Computed values

With r2SCAN+rVV10, we obtain for Cl9Cs2KSb2 (P-3m1) a Sb–Cl nearest-neighbor distance of 2.51 angstrom, a Cs–Cl nearest-neighbor distance of 3.71 angstrom and a K–Cl nearest-neighbor distance of 3.71 angstrom.

With DFT-r2SCAN, we obtain for Ga4IrRh2Y (R-3m) a Rh–Ga nearest-neighbor distance of 2.55 angstrom, an Ir–Ga nearest-neighbor distance of 2.58 angstrom and an Y–Ga nearest-neighbor distance of 2.97 angstrom.

With DFT-r2SCAN, we obtain for La2RhSn6 (Amm2) a Rh–Sn nearest-neighbor distance of 2.58 angstrom, a closest Sn–Sn contact distance of 2.87 angstrom and a La–Sn nearest-neighbor distance of 3.33 angstrom.

With r2SCAN+rVV10, we obtain for Fr2ZrAg2Po4 (C222) a Zr–Po nearest-neighbor distance of 2.85 angstrom, an Ag–Po nearest-neighbor distance of 2.89 angstrom and a Fr–Po nearest-neighbor distance of 4.01 angstrom.